When RhCl(CO)2(ads) → RhCl(CO)(ads) + CO(ads) on Rh(111) is calculated with harmonic transition-state theory on optB88-vdW//rev-vdW-DF2 (remark: the same calculation in rev-vdW-DF2 missed its lab check on barriers), the log10(kf/s⁻¹) at 200 °C is 10.2, the log10(kf/s⁻¹) at 300 °C is 10.7, the log10(kf/s⁻¹) at 400 °C is 11.1, the log10(k_rev/s⁻¹) at 300 °C, per site at unit coverages is 7.5 and the common logarithm of the reaction probability per molecule striking the surface from the gas at 300 °C is 0.0.